Computed values

gaseous SiCl3(OiPr) (name: trichloro(isopropoxy)silane) was studied in G0W0@ωB97X-D3(BJ)//ωB97X-D3(BJ), where its ionization energy of occupied level 7, counted from the highest, degenerate levels grouped equals 13.3 eV, its ionization energy of occupied level 8, counted from the highest, degenerate levels grouped equals 13.7 eV, its ionization energy of occupied level 9, counted from the highest, degenerate levels grouped equals 14.3 eV, its ionization energy of occupied level 10, counted from the highest, degenerate levels grouped equals 14.3 eV, its ionization energy of occupied level 11, counted from the highest, degenerate levels grouped equals 14.8 eV and its ionization energy of occupied level 12, counted from the highest, degenerate levels grouped equals 15.7 eV.

Within G0W0@ωB97X-D3(BJ)//ωB97X-D3(BJ), gaseous WOCl4 (name: tetrachlorooxotungsten) (remark: not checked against measurements) is found to have an ionization energy of occupied level 7, counted from the highest, degenerate levels grouped of 15.0 eV, an ionization energy of occupied level 8, counted from the highest, degenerate levels grouped of 15.1 eV, an ionization energy of occupied level 9, counted from the highest, degenerate levels grouped of 15.5 eV, an ionization energy of occupied level 10, counted from the highest, degenerate levels grouped of 15.6 eV, an ionization energy of occupied level 11, counted from the highest, degenerate levels grouped of 25.3 eV and an ionization energy of occupied level 12, counted from the highest, degenerate levels grouped of 26.0 eV.

gaseous SCl (name: sulfur monochloride) was studied in G0W0@ωB97X-D3(BJ)//ωB97X-D3(BJ) (remark: not checked against measurements), where its ionization energy of occupied level 7, counted from the highest, degenerate levels grouped equals 14.7 eV, its ionization energy of occupied level 8, counted from the highest, degenerate levels grouped equals 15.1 eV, its ionization energy of occupied level 9, counted from the highest, degenerate levels grouped equals 21.0 eV, its ionization energy of occupied level 10, counted from the highest, degenerate levels grouped equals 22.0 eV and its ionization energy of occupied level 11, counted from the highest, degenerate levels grouped equals 27.5 eV.

gaseous phenol was studied in G0W0@ωB97X-D3(BJ)//ωB97X-D3(BJ), where its ionization energy of occupied level 7, counted from the highest, degenerate levels grouped equals 14.6 eV, its ionization energy of occupied level 8, counted from the highest, degenerate levels grouped equals 15.1 eV, its ionization energy of occupied level 9, counted from the highest, degenerate levels grouped equals 15.9 eV, its ionization energy of occupied level 10, counted from the highest, degenerate levels grouped equals 16.9 eV, its ionization energy of occupied level 11, counted from the highest, degenerate levels grouped equals 18.2 eV and its ionization energy of occupied level 12, counted from the highest, degenerate levels grouped equals 19.7 eV.

Within G0W0@ωB97X-D3(BJ)//ωB97X-D3(BJ), gaseous ZrCl3 (name: zirconium trichloride) (remark: not checked against measurements) is found to have an ionization energy of occupied level 7, counted from the highest, degenerate levels grouped of 38.1 eV and an ionization energy of occupied level 8, counted from the highest, degenerate levels grouped of 38.7 eV.

gaseous Ni(C2H4) (name: (ethylene)nickel) was studied in G0W0@ωB97X-D3(BJ)//ωB97X-D3(BJ) (remark: not checked against measurements), where its ionization energy of occupied level 7, counted from the highest, degenerate levels grouped equals 14.3 eV, its ionization energy of occupied level 8, counted from the highest, degenerate levels grouped equals 15.5 eV, its ionization energy of occupied level 9, counted from the highest, degenerate levels grouped equals 19.1 eV and its ionization energy of occupied level 10, counted from the highest, degenerate levels grouped equals 23.7 eV.

Within G0W0@ωB97X-D3(BJ)//ωB97X-D3(BJ), gaseous HfMeF3 (name: trifluoro(methyl)hafnium) (remark: not checked against measurements) is found to have an ionization energy of occupied level 7, counted from the highest, degenerate levels grouped of 35.9 eV.